Sc<sub>2</sub>InS (P6<sub>3</sub>/mmc, no. 194), (10-12) facet
functional: r2SCAN+rVV10
workfunction: 3.18 eV

Ca<sub>5</sub>Si<sub>2</sub>N<sub>6</sub> (C2/c, no. 15)
functional: hybrid DFT (HSE06)
calculated direct band gap: 3.54 eV
crystal density: 3.07 g/cm^3
ΔE vs. competing phases: -34 meV atom⁻¹

Cd3BeTe4 (P-43m)
functional: an optimally tuned hybrid (PBE-based, with a spin-orbit correction)
offset of the lowest direct gap above the band gap, calculated with the optimally tuned hybrid: 0.00 eV

Pb3Sn (P-4m2)
functional: r2SCAN+rVV10
formation enthalpy: 0.21 eV/atom